Simulation summary

Compound, Space group, System, Theory, Wavenumber below which vibrational modes carry 50% of the heat current [cm⁻¹], Wavenumber below which vibrational modes carry 90% of the heat current [cm⁻¹]
Y2VO4(AsO4), I-4m2, at 300 K, r2SCAN, 75, 191
Sr6Sb2AsP, P2_1/c, evaluated at temperature T = 300 K, r2SCAN+rVV10, 51, 149
Al2Cs2Sb2O7, P-3m1, evaluated at temperature T = 600 K, r2SCAN, 43, 248
SnCaB2S6, R-3, evaluated at temperature T = 300 K, r2SCAN, 44, 150
α-MoHg2O4, -, evaluated at temperature T = 600 K, r2SCAN+rVV10, 33, 326
MgTeO4, P2_1/c, evaluated at temperature T = 300 K, r2SCAN, 100, 215
VSrSi2O6, C2/c, evaluated at temperature T = 300 K, r2SCAN+U, 86, 303
Th3N4, R-3m, at 600 K, r2SCAN, 50, 310
Zn2TeS, Cm, at 300 K, r2SCAN, 40, 66
TiPO4F, C2/c, evaluated at temperature T = 600 K, r2SCAN, 90, 359
BiMgBa2As, Cmc2_1, evaluated at temperature T = 600 K, r2SCAN+rVV10, 32, 79
Sr3Te2S, P-3m1, evaluated at temperature T = 300 K, r2SCAN+rVV10, 53, 107
La6Sb4O12Se3, Fd-3m, at 300 K, r2SCAN, 34, 119
Ni2GaSbO6, R3, at 300 K, r2SCAN+U, 76, 179
In2SrAs2, P6_3/mmc, evaluated at temperature T = 300 K, r2SCAN+rVV10, 48, 112
Ni4Zr2HfSb4, I-42m, evaluated at temperature T = 600 K, r2SCAN, 56, 145
IrS2, Pnma, evaluated at temperature T = 300 K, r2SCAN, 79, 140
GaNa3B4O9, P2_1/m, evaluated at temperature T = 600 K, r2SCAN, 59, 181
LaY7O12, C2/c, at 300 K, r2SCAN, 53, 147
LiBaP, P63/mmc, at 300 K, r2SCAN+rVV10, 44, 166
InSbSe, Pm, evaluated at temperature T = 300 K, r2SCAN+rVV10, 31, 70
Bi4Se3S3, Pmc21, at 300 K, r2SCAN+rVV10, 25, 85
CdAg2SiTe4, I-42m, evaluated at temperature T = 300 K, r2SCAN+rVV10, 22, 81
Al4InCuSe8, C2, evaluated at temperature T = 300 K, r2SCAN, 34, 56